Calculated properties

Li4SrCu3F12 in Im-3
functional: r²SCAN+U
principal EFG component Vzz at the Li site: 0.066 ×10²¹ V/m²
EFG asymmetry (Li): 0.00
magnitude of e²qQ/h at the Li site: 0.064 MHz
frequency of the uppermost Li NQR line: 0.032 MHz
principal EFG component Vzz at the Sr site: 0.00 ×10²¹ V/m²
principal EFG component Vzz at the Cu site: -16.2 ×10²¹ V/m²

MgPdSi2 in P21/m
functional: DFT-r2SCAN
Si–Si nearest-neighbor distance: 2.31 Å
NN Pd–Si separation: 2.39 Å
NN Mg–Pd separation: 2.82 Å

Br5CuKPu in C2/c
functional: r²SCAN+U
magnitude of e²qQ/h at the Cu site: 2.97 MHz
frequency of the uppermost Cu NQR line: 1.61 MHz

K2CoPt2S4 in C2/m
functional: DFT-r2SCAN
binding energy per atom relative to free atoms (SOC included): 3.96 eV per atom

C26H31N3O6 in P1
functional: r²SCAN + SOC
valence-band spin splitting: 0.00 meV
conduction band spin-splitting energy: 0.00 meV

Br6KNb in C2/c
functional: DFT-HSE06
calculated Eg^dir: 2.36 eV
calculated band-gap energy (incl. SOC): 2.22 eV

CLi4O4 in Cm
functional: r²SCAN + SOC
valence-band spin splitting: 0.00 meV
conduction band spin-splitting energy: 0.00 meV

C3Ti2V2 in C2/m
functional: DFT-r2SCAN
CIE 1976 lightness: 74
a* (CIELAB colour): 2
CIELAB b*: 3
C*ab: 4

IrNb5 in Cmmm
functional: DFT-r2SCAN
Fermi-level density of states: 0.53 per eV per atom

MoO6TaZn2 in P21/m
functional: r²SCAN+U
C46: -8.1 GPa

Fe2LaO6Sr in R32
functional: r²SCAN+U
unscreened plasma frequency: 2.49 eV
√⟨v_F²⟩: 5.14 ×10⁵ m/s
resistivity–mean free path product (ρλ): 42.9 ×10⁻¹⁶ Ω m²
minimum plasma frequency: 2.44 eV
ħω_p (max): 2.58 eV
resistivity–mean free path product along the best axis: 40.8 ×10⁻¹⁶ Ω m²

Cu4RuY5 in P4/mmm
functional: DFT-r2SCAN
V/N: 21 Å3/atom